Calculated properties

compound & theory & remark & binding energy between the layers [meV/Å²] & vertical distance between the layers [Å] & interlayer dipole step [eV] \\
\hline
vertical CaI$_{2}$/Bi$_{2}$Te$_{2}$S heterostructure of monolayers & r²SCAN+rVV10 & - & 9.79 & 3.81 & -0.0774 \\
vertical SnO/PdS$_{2}$ heterostructure of monolayers & r²SCAN+rVV10 & - & 13.2 & 3.52 & -0.0860 \\
GeS on MoSi2N4 & r²SCAN+rVV10 & - & 19.2 & 3.35 & 0.141 \\
vertical PtTeSe/MoTeS heterostructure of monolayers & r²SCAN+rVV10 & - & 16.5 & 3.31 & -0.0398 \\
vertical MoSeTe/MoSe$_{2}$ heterostructure of monolayers & r²SCAN+rVV10 & - & 17.4 & 3.74 & -0.0890 \\
vertical BiOCl/BiTeI heterostructure of monolayers & r²SCAN+rVV10 & - & 10.4 & 3.50 & -0.00590 \\
vertical TeO$_{2}$/MoTe$_{2}$ heterostructure of monolayers & r²SCAN+rVV10 & - & 15.9 & 3.36 & -0.0511 \\
Ca(OH)2 on HgI2 & r²SCAN+rVV10 & - & 8.83 & 2.51 & -0.115 \\
Mg(OH)2 on SnSe2 & r²SCAN+rVV10 & unreliable, as it has next to no gap & 12.7 & 2.48 & -0.511 \\
vertical GaTe/ZrS$_{3}$ heterostructure of monolayers & r²SCAN+rVV10 & - & 14.3 & 3.63 & -0.0789 \\
vertical SbI$_{3}$/HfSSe heterostructure of monolayers & r²SCAN+rVV10 & - & 11.2 & 3.60 & -0.0797 \\
PtSTe on PtSSe & r²SCAN+rVV10 & - & 14.9 & 3.67 & -0.153 \\
vertical SrFI/MoSSe heterostructure of monolayers & r²SCAN+rVV10 & - & 12.0 & 3.71 & -0.0811 \\
vertical HfSe$_{3}$/BiTeI heterostructure of monolayers & r²SCAN+rVV10 & - & 13.0 & 3.63 & -0.0236 \\
SnS2 on In2Se3-tet & r²SCAN+rVV10 & - & 11.9 & 3.51 & 0.0307 \\
vertical CdBr$_{2}$/arsenene heterostructure of monolayers & r²SCAN+rVV10 & - & 10.1 & 3.62 & -0.0670 \\
CdBr2 on HfSe3 & r²SCAN+rVV10 & - & 12.3 & 3.55 & -0.0212 \\
vertical LaOBr/PdSe$_{2}$ heterostructure of monolayers & r²SCAN+rVV10 & - & 11.2 & 3.33 & -0.108 \\
MoTeS on WSe2 & r²SCAN+rVV10 & - & 17.8 & 3.42 & 0.108 \\
vertical Mo$_{0.75}$W$_{0.25}$Se$_{2}$/GaS heterostructure of monolayers & r²SCAN+rVV10 & - & 14.8 & 3.52 & 0.0366 \\
vertical GeSe/SnS$_{2}$ heterostructure of monolayers & r²SCAN+rVV10 & unreliable, as it has next to no gap & 17.0 & 3.27 & -0.406 \\
SnO on WSi2N4 & r²SCAN+rVV10 & - & 13.6 & 3.78 & 0.146 \\
vertical PbI$_{2}$/HfSe$_{3}$ heterostructure of monolayers & r²SCAN+rVV10 & - & 11.6 & 3.66 & -0.0105 \\
In2Se3-tet on PbBi2Te4 & r²SCAN+rVV10 & - & 12.6 & 3.58 & 3.8e-05 \\
vertical MoSi$_{2}$N$_{4}$/GaGeTe heterostructure of monolayers & r²SCAN+rVV10 & - & 16.6 & 3.57 & -0.121 \\
vertical GaS/CdI$_{2}$ heterostructure of monolayers & r²SCAN+rVV10 & - & 10.7 & 3.65 & 0.0195 \\
MoTeSe on HfS2 & r²SCAN+rVV10 & - & 15.7 & 3.37 & -0.0591 \\
vertical PtSTe/MoSeS heterostructure of monolayers & r²SCAN+rVV10 & - & 16.4 & 3.56 & -0.201 \\
HfSeS on PdS2 & r²SCAN+rVV10 & - & 14.4 & 3.20 & 0.0583 \\
vertical BN/ZrS$_{3}$ heterostructure of monolayers & r²SCAN+rVV10 & - & 16.1 & 3.39 & -0.0879 \\
vertical MoTeSe/WSeTe heterostructure of monolayers & r²SCAN+rVV10 & - & 17.8 & 3.71 & 0.145 \\
vertical ZnPS$_{3}$/SnSe$_{2}$ heterostructure of monolayers & r²SCAN+rVV10 & - & 12.9 & 3.55 & -0.0508 \\